Computed values

Q: What does r2SCAN give for BaCd4Th (P6/mmm, no. 191)?
A: The net magnetic moment is 0.00 μB per atom.

Q: What does r2SCAN+rVV10 give for chromium(II) orthosilicate (Fddd, no. 70)?
A: The net magnetic moment is 0.00 μB per atom.

Q: What does r2SCAN give for thenardite (sodium sulfate) (Fddd, no. 70)?
A: The net magnetic moment is 0.00 μB per atom.

Q: What does r2SCAN give for CaPbTe2 (P4/mmm, no. 123)?
A: The net magnetic moment is 0.00 μB per atom.

Q: What does r2SCAN give for Al2Fe8Si (C2/m, no. 12)?
A: The net magnetic moment is 1.79 μB per atom.

Task: estimate the r2SCAN+rVV10 result for Br3CsZn (C2/m, no. 12).
Answer: net magnetic moment 0.00 μB per atom

Q: What does r2SCAN give for Hf2N3Sc (C2/m, no. 12)?
A: The net magnetic moment is 0.00 μB per atom.

Q: What does r2SCAN give for Al3CoCu (P3m1, no. 156)?
A: The net magnetic moment is 0.00 μB per atom.

Task: estimate the r2SCAN+rVV10 result for Hf5Te4 (I4/m, no. 87).
Answer: net magnetic moment 0.00 μB per atom

Task: estimate the r2SCAN result for Al5Fe6Ga (Cmmm, no. 65).
Answer: net magnetic moment 0.00 μB per atom

Q: What does r2SCAN+rVV10 give for CdGaSbTe (Pmn21, no. 31)?
A: The net magnetic moment is 0.00 μB per atom.

Task: estimate the r2SCAN+U result for Mg2O8V3 (C2/m, no. 12).
Answer: net magnetic moment 0.00 μB per atom

Task: estimate the r2SCAN+rVV10 result for CuK2NbS4 (Fddd, no. 70).
Answer: net magnetic moment 0.00 μB per atom

Task: estimate the r2SCAN result for CuGa3Hf2 (P3m1, no. 156).
Answer: net magnetic moment 0.00 μB per atom

Task: estimate the r2SCAN+rVV10 result for Ta2O2(Se2O5)(SeO3)2 (Pc).
Answer: net magnetic moment 0.00 μB per atom

Task: estimate the r2SCAN result for La5Si2Te2 (Cmce).
Answer: net magnetic moment 0.00 μB per atom

Task: estimate the vdW-DF-cx result for PSe4Y (P-1, no. 2).
Answer: net magnetic moment 0.00 μB per atom

Q: What does r2SCAN give for Al3Pd2Sc (P6/mmm, no. 191)?
A: The net magnetic moment is 0.00 μB per atom.

Q: What does r2SCAN+rVV10 give for Bi2Se2Te (Pnma, no. 62)?
A: The net magnetic moment is 0.00 μB per atom.

Q: What does r2SCAN give for SiTaTm (P4/nmm, no. 129) (remark: 4f moments left out)?
A: The net magnetic moment is 0.20 μB per atom.

Task: estimate the r2SCAN result for Sr2Au2Sn (P4/mbm).
Answer: net magnetic moment 0.00 μB per atom

Task: estimate the r2SCAN+rVV10 result for CsH3O6Se2 (P1, no. 1).
Answer: net magnetic moment 0.00 μB per atom

Q: What does r2SCAN+rVV10 give for AgNaPdSe2 (Cmc21, no. 36)?
A: The net magnetic moment is 0.00 μB per atom.

Q: What does r2SCAN+rVV10 give for BiInTe (Pbam, no. 55)?
A: The net magnetic moment is 0.00 μB per atom.